First-principles data

With DFT-HSE06, we obtain for an aluminum substitutional on hafnium next to a tantalum substitutional on hafnium (AlHf–TaHf) in o-HfO$_{2}$ [Pca2$_{1}$] (charge -1, spin 1/2, about C1 symmetry, nucleus: Hf with 7 O at 2.02 to 2.28 Å, 3.42 Å from the atom with the most spin) (remark: hardly checked against measurements for such a metal; the electron may be partly the host's own; the isotropic part lacks core polarization) a ¹⁷⁷Hf isotropic hyperfine parameter a$_{iso}$ of 12.7 MHz and a ¹⁷⁷Hf anisotropic hyperfine parameter b (A∥ = a + 2b) of 0.36 MHz.